DFT results

Compound  Symmetry  Case  Method  Remark  Substitution energy [eV]
SnSTe  P3m1  Sb_Te center (site 2 of 2), 1 in 8  DFT (LDA)  -  0.17
InSc5N5Sb  P3m1  Zn_Sc center (site 5 of 5), 1 in 15  MACE-MPA-0 (machine-learned potential)  -  4.34
Hf2CSi  Pmn21  Al_Si center, 1 in 8  PET-OMat-S (machine-learned potential)  -  0.70
Cd3Hg2Te5  Cm  Zn substituting for Cd (site 3 of 3), 1 in 9  DFT-PBE  doubtful  0.06
YScInN3  I4mm  Si substituting for N (next to 4 In, 1 Sc and 1 Y), 1 in 15  DFT-PBEsol  -  4.06
MoGeSi  I4mm  Nb_Mo center, 1 in 9  SevenNet-0 (machine-learned potential)  -  0.12
Zr4C3N  Pm-3m  F substituting for C, 1 in 12  SevenNet-l3i5 (machine-learned potential)  -  -2.95
B1 SiC  -  N_C center, 1 in 27  DFT-PBEsol  -  -2.02
HfSiC2  P3m1  N_C center (next to 1 Hf and 3 Si), 1 in 18  r²SCAN+D3(BJ)  doubtful  -0.71
Ti3C2F  P-4m2  P substituting for C, 1 in 8  PET-OMat-S (machine-learned potential)  -  -0.43
Cd2TeSe  P-4m2  Ga_Cd center, 1 in 16  DFT-PBE  doubtful  0.68
GaAlAsSb  R3m  Zn_Al center, 1 in 7  MACE-MPA-0 (machine-learned potential)  -  0.31
Si2N2O  Cmc21  C substituting for N, 1 in 12  DFT-PBE  -  3.47
YSb  F-43m  Ca substituting for Y, 1 in 16  DFT-PBEsol  -  0.93
InGaO3  R3c  Ge_In center, 1 in 8  optB88-vdW  doubtful: it includes the strain energy of another functional's geometry  1.18
alpha-AlF3  R-3c  Cd substituting for Al, 1 in 8  DFT (r2SCAN)  doubtful  10.06
Ge2SiN4  Pm  C_N center (site 4 of 8), 1 in 16  MACE-MPA-0 (machine-learned potential)  -  2.57
In4Sb3As  P-43m  Sn substituting for In, 1 in 16  PBEsol+D3  doubtful: it includes the strain energy of another functional's geometry  0.40
Zn2SnGeN4  Pc  Ga_Ge center, 1 in 4  PET-OMat-S+D3(BJ) (machine-learned potential)  -  0.64
K4HgP2  R-3m  Na_K center (10-fold site), 1 in 16  LAK  doubtful: it includes the strain energy of another functional's geometry  0.30
B31 NiSi  -  As_Si center, 1 in 16  DFT (LDA)  doubtful: it includes the strain energy of another functional's geometry  0.80
wurtzite AlN  P63mc  Ga substituting for Al, 1 in 24  SevenNet-l3i5 (machine-learned potential)  -  1.95
In4P2AsSb  P-42m  Sn substituting for Sb, 1 in 4  DFT (r2SCAN)  doubtful  1.22
VCo4Ni3Si4  Pm  Al_Ni center (site 2 of 3), 1 in 6  PW91  doubtful: it includes the strain energy of another functional's geometry  0.54